r²SCAN run on LaGa3(BO3)4 (space group R32) finished: mean phonon frequency (La) = 133 cm-1, mean phonon frequency (Ga) = 230 cm-1, mean phonon frequency (B) = 900 cm-1, mean phonon frequency (O) = 520 cm-1
r²SCAN+U+rVV10 run on Cs4FeO3 (space group P-1) finished: mean on site force constant (Cs) = 45 N/m, mean on site force constant (Fe) = 236 N/m, mean on site force constant (O) = 101 N/m